The reaction O-Hf(NEtMe)3* + glycol → O-Hf(NEtMe)2(OCH2CH2OH)* + HNEtMe (co-reactant's ligand exchange; following O-H* + Hf(NEtMe)4 → O-Hf(NEtMe)3* + HNEtMe; the grafted Hf is bonded to one O and one OH of the surface) on α-cristobalite SiO₂(101) with 4.9 single Si-OH groups per nm² (1.63 nm² surface cell) was studied in RPBE//r2SCAN+rVV10 (remark: not checked against measurements), where its binding energy before reaction (negative if bound) equals 0.04 eV, its reaction energy with both reactants and products at infinite separation equals -0.95 eV, its energy of the separated products relative to the separated reactants, at the best site found equals -1.40 eV, its E(adsorbed products) − E(separated reactants), before desorption equals -1.08 eV and its desorption energy of the gaseous product equals 0.13 eV.
The etch step (*Si)2(*SiH)Si(CH3) + HF(g) → (*Si)2SiF(CH3) + *SiH2 (HF breaking the Si-Si dimer bond) on Si(100)-(2×1), with one H on each dimer atom (1.18 nm² cell) was studied in HSE06-D3(BJ)//r2SCAN+rVV10 with a ωB97M-V cluster correction (remark: not checked against measurements), where its binding energy of the reactant to the surface (negative if bound) equals -0.15 eV and its energy change on forming the product from the separated reactants equals -1.27 eV.